{"compound": "Ge2BiSb3Te8", "space_group": "Pm", "method": "hybrid DFT (HSE06)", "computed E_gap [eV]": 0.67}
{"compound": "Al4Ni3Ru2Ti", "space_group": "P4mm", "system": "(110)-oriented surface, t_film = 4.2 Å", "method": "HSE12s", "work function φ [eV]": 4.61}
{"compound": "Ta4GeS7", "space_group": "R3m", "system": "middle dopant–dopant configuration", "method": "r2SCAN+rVV10", "length of lattice vector a [Å]": 6.571, "cell length c [Å]": 35.89, "shortest Ge···Ge pair distance d_min [Å]": 4.222}
{"compound": "Cu4Sc3Y", "space_group": "P4/mmm", "method": "DFT-PBEsol", "remark": "doubtful: the average over energy may be far from the value at the Fermi level itself, and can even change the other way", "density of states within about 0.4 eV of the Fermi energy [states/eV per atom]": 0.814}